Calculated properties

We ran LDA on the (110) surface of intermetallic CoPtCu2 (P4mm, tetragonal) (7.5 Å film) and found that its electron work function is 5.30 eV.

We ran r2SCAN on a (11-20)-oriented slab of TaCo2NiSi5 (tantalum cobalt nickel silicide) (about 8 Å thick (on the ordered crystal's own axes), with Ir for the outermost Co) and found that its electron work function is 4.71 eV.

We ran HSE06 on the (010) surface of Y2FeNiGe4 (yttrium iron nickel germanide) (Amm2, orthorhombic) (6.1 Å film) (remark: doubtful: the cells may differ in a second way, such as a distortion that only some of them made, so their differences needn't come from the stated change) and found that its electron work function is 4.21 eV.

When a (110) film of HfZrAg2 (about 7 Å thick) is calculated with mBEEF, the electron work function is 4.19 eV.